DFT results

Crystal  Space group  Case  Theory  Remark  Result  expt.
MgCd5S2Se4  R3  Zn_Cd (next to 1 S and 3 Se), on 1 of 10 sublattice sites  GW (G₀W₀@r2SCAN)  -  computed largest energy gap near the Fermi level 2.242 eV; computed HOMO-LUMO energy gap ΔEHL 2.242 eV  -
Hf8Al2C3N3  P-3m1  v_Hf^0 (next to 3 C), 48-atom supercell  PBEsol  -  N(E) within ~0.4 eV of EF 0.294 states/eV per atom  -
ScGa2AlO6  C2/c  (001) surface, 7.7 Å film  HISS  doubtful: it includes the strain energy of another functional's geometry  E_surf 1.57 J/m^2  -
ZnIn11As10Sb2  Fmm2  -  PBEsol  doubtful  maximum site-projected spin moment 0.043 μB  -
IrB3  P-6m2  (11-20)-oriented surface, film thickness 7.3 Å  LDA  -  vacuum work function 5.72 eV  -
ordered Mg0.5Hg0.5S  R-3m  -  r2SCAN+D3(BJ)  -  hole effective mass mh* harmonically averaged over directions 1.012 m_0  -
rock-salt CrN  Fm-3m  (001)-oriented surface, film thickness 18.2 Å  r2SCAN  not the ground state  vacuum work function 3.71 eV  -
ZnSe  R3m  (11-20)-oriented surface, film thickness 10.0 Å  HSE06  -  computed VBM–CBM gap 2.89 eV  bulk ZnSe (cubic, F-43m): band gap = 2.6 eV
V7Mo2  C2/m  (100)-oriented surface, film thickness 4.5 Å  PET-OMAD-S (machine-learned potential)  -  E_surf 2.92 J/m^2  -
ordered AlP0.5As0.5  Pmn2_1  (100)-oriented surface, film thickness 5.9 Å  LDA  -  electron affinity 4.67 eV  -
TiTa2Ge3Si3  C2  (001)-oriented surface, film thickness 13.3 Å  LDA  -  computed VBM–CBM gap 0.00 eV  -
Sc2IrCoGa4  Amm2  -  vdW-DF3-opt2  -  N(E) within ~0.2 eV of EF 0.693 states/eV per atom  -
VPt3  Pm-3m  Nb substituting for V, 1 in 8  PBEsol  -  unit-cell parameter a 3.882 Å; average distance from the dopant site to its 12 nearest neighbors 2.755 Å; change in cell volume per atom 0.922 %  -
Hf4GaGeC2  P-6m2  (11-20) surface, 6.5 Å film  HISS  -  vacuum work function 3.35 eV  -
lithium niobate-type ZnGeO3  -  Se_Ge, on 1 of 8 sublattice sites  r2SCAN  -  substitutional energy 4.81 eV  -
NbPd4  I4/m  -  HSE06  -  N(E) within ~0.4 eV of EF 0.532 states/eV per atom  -
Ca2BiSbO6  R3  Bi_i^0, 40-site supercell, all Δμ = 0 relative to the elemental phases  optB86b-vdW  doubtful: it includes the strain energy of another functional's geometry  E_f 4.47 eV  -
BaPbZr2O6  Cm  H_O (site 4 of 4), on 1 of 18 sublattice sites  r2SCAN+rVV10  -  computed largest energy gap near the Fermi level 2.966 eV; computed HOMO-LUMO energy gap ΔEHL 0.000 eV  -
BaN6  P2_1/m  (010)-oriented surface, film thickness 4.3 Å  MS1  -  IP 5.75 eV  -
ordered CuI0.75Cl0.25  P-43m  v_Cl^0, 32-site supercell, all Δμ = 0 relative to the elemental phases  PBEsol  -  E_f 2.48 eV  -
Nb3W2  C2/m  -  r2SCAN  -  density ρ 12.63 g/cm3; average nearest-neighbor distance 2.773 Å; unit-cell parameter a 13.39 Å; b 4.555 Å; c-axis length 5.635 Å; conventional-cell β 98.53 °  -
BaMg2PtAu  I4mm  C_i^0, 25-atom supercell  mBEEF  -  N(E) within ~0.4 eV of EF 0.389 states/eV per atom  -
Zr8Ga4CN3  P-3m1  v_N^0 (site 1 of 2), 48-atom supercell  TASK  -  N(E) within ~0.4 eV of EF 0.358 states/eV per atom  -
Mg4Pt2GaSi  P-6m2  (11-20)-oriented surface, film thickness 6.5 Å  r2SCAN+SOC  doubtful: it includes the strain energy of another functional's geometry  E_surf 1.22 J/m^2  -
NaLi2Rh3S6  R-3  -  SOGGA  -  E_form -0.83 eV atom⁻¹  -
KCr3O8  P-1  -  HSE06  -  unit-cell parameter a 5.143 Å; b 5.143 Å; c-axis length 7.763 Å  -
IrGe  Pnma  (110)-oriented surface, film thickness 6.0 Å  r2SCAN  -  E_surf 1.74 J/m^2  -
wolframite-type MgMoO4  P2/c  Pb_Mo, on 1 of 4 sublattice sites  HSE06  -  computed HOMO-LUMO energy gap ΔEHL 2.069 eV; M_tot per cell 2 μB; maximum site-projected spin moment 0.724 μB  -
CrB-type HfPt  -  Pt_Hf^0, 24-atom supercell  HSE06  -  N(E) within ~0.4 eV of EF 0.413 states/eV per atom  -
Sc5Bi  Cmmm  (010) surface, 20.9 Å film  r2SCAN+SOC  doubtful: it includes the strain energy of another functional's geometry  E_surf 1.50 J/m^2  -
ScInTe2  R3m  -  PBEsol  doubtful: the average over energy may be far from the value at the Fermi level itself, and can even change the other way  N(E) within ~0.4 eV of EF 0.229 states/eV per atom  -
MgBiS2Br  -  (100) film, about 13 Å thick (on the ordered crystal's own axes), with In for the outermost Bi  PBEsol  -  average nearest-neighbor distance 2.495 Å; vertical distance between the top and bottom atoms 12.07 Å; nearest-neighbour distance from a substitution site to the rest of the slab 2.410 Å  -